O vacancy with added 2 F near the interface of SiO2 on Si(001) (model 2), distance from interface 1 into the amorphous SiO2: 5.2 Å / DFT-r2SCAN (remark: one site in one model; shallow levels aren't counted) / stable charge across the gap of Si: 0.00 e
Si_3≡Si• with added OH near the interface of HfSiO4 on Si(001), 0.6 Å deep in Si, interface 2, bottom Si(001)/HfSiO4 interface / DFT-HSE06 (remark: one site in one model; shallow levels aren't counted; a lower structure may be missing; its depth differs with its charge) / stable charge across the gap of Si: 0.00 e